Simulation summary

With PBEsol, we obtain for Y2W3O12 (P-1) (compare: structure) a PBEsol equilibrium volume of 16.41 Å³/atom and a PBEsol formation enthalpy ΔH$_f$ at 0 K of -2.664 eV atom⁻¹. Experimentally, Y2W3O12 (Pbcn) has a formation enthalpy of -4740 kJ/mol, or -2.89 eV/atom.

With PBEsol, we obtain for AlP (P42/mnm) (compare: structure) a PBEsol equilibrium volume of 21.44 Å³/atom and a PBEsol formation enthalpy ΔH$_f$ at 0 K of -0.505 eV atom⁻¹. As measured, AlP (zinc blende, F-43m) has a formation enthalpy of -167 kJ/mol (298 K).

With PBEsol, we obtain for LuZrCdTl5 (P4/mmm) (compare: mixture) a PBEsol equilibrium volume of 23.54 Å³/atom and a PBEsol formation enthalpy ΔH$_f$ at 0 K of -0.130 eV atom⁻¹.

Calculations on RbBiO3 (Pm-3m) (compare: structure) with PBEsol yield a PBEsol equilibrium volume of 15.37 Å³/atom and a PBEsol formation enthalpy ΔH$_f$ at 0 K of -1.109 eV atom⁻¹.

With PBEsol, we obtain for WHgS$_2$ (P$\bar{6}$m2, No. 187) (compare: mixture) a PBEsol equilibrium volume of 19.72 Å³/atom and a PBEsol formation enthalpy ΔH$_f$ at 0 K of -0.660 eV atom⁻¹.

With PBEsol, we obtain for Bi$_5$Y$_6$Te$_7$ (C222, No. 21) (compare: mixture) a PBEsol equilibrium volume of 28.64 Å³/atom and a PBEsol formation enthalpy ΔH$_f$ at 0 K of -1.100 eV atom⁻¹.

Calculations on Sn$_2$GeAs$_2$ (R$\bar{3}$m, No. 166) (compare: mixture) with PBEsol yield a PBEsol equilibrium volume of 23.03 Å³/atom and a PBEsol formation enthalpy ΔH$_f$ at 0 K of -0.009 eV atom⁻¹.

With PBEsol, we obtain for ULi$_3$F$_6$ (Cmcm, No. 63) (compare: mixture) a PBEsol equilibrium volume of 10.47 Å³/atom, a PBEsol formation enthalpy ΔH$_f$ at 0 K of -3.039 eV atom⁻¹ and a largest atomic magnetic moment calculated with the PBEsol functional of 2.50 Bohr magnetons.

With PBEsol, we obtain for Pb$_2$In$_5$Te$_2$ (P4/nmm, No. 129) (compare: mixture) a PBEsol equilibrium volume of 29.38 Å³/atom and a PBEsol formation enthalpy ΔH$_f$ at 0 K of -0.127 eV atom⁻¹.

Calculations on NiLi$_2$Si (F$\bar{4}$3m, No. 216) (compare: mixture) with PBEsol yield a PBEsol equilibrium volume of 11.21 Å³/atom and a PBEsol formation enthalpy ΔH$_f$ at 0 K of -0.381 eV atom⁻¹.

With PBEsol, we obtain for Al4Si3O12 (I-42d) (compare: mixture) a PBEsol equilibrium volume of 9.41 Å³/atom and a PBEsol formation enthalpy ΔH$_f$ at 0 K of -2.968 eV atom⁻¹.